LiCrPBr (P3m1, No. 156); GGA-PBEsol; net magnetization 0.8 μB per atom
FeCo2(0001) surface (P-3m1, No. 164), t_film = 12.3 Å; GGA-PBEsol; net magnetization 2.0 μB per atom
MoSn2S6 (C2/m, No. 12), 2D sheet, 2 layers thick; rev-vdW-DF2; net magnetization 0.0 μB per atom
orthorhombic CrB(001) surface, t_film = 8.7 Å; r²SCAN (remark: doubtful); net magnetization 0.2 μB per atom
NiPdMn2 (I4/mmm, No. 139); GGA-PBEsol (remark: not the ground state); net magnetization 2.2 μB per atom
CoFe, thin film exposing the (110) face, ca. 10 Å thick, outermost iron exchanged for platinum; r²SCAN; net magnetization 1.9 μB per atom
ReWS3Se (P3m1); LAK; net magnetization 0.2 μB per atom
Fe, thin film exposing the (001) face, approximately 14 Å thick; r²SCAN; net magnetization 2.7 μB per atom
FeGa3(001) surface (P4_2/mnm, No. 136), t_film = 16.2 Å; LDA; net magnetization 0.1 μB per atom
VSnSe4 (C2/m, No. 12); LDA; net magnetization 0.1 μB per atom
Mn2Fe3 (Fmmm), (001) surface, 9.9 Å film; RPBE; net magnetization 1.7 μB per atom
MoNiSi(110) surface (F-43m, No. 216), t_film = 7.8 Å; BLYP; net magnetization 0.1 μB per atom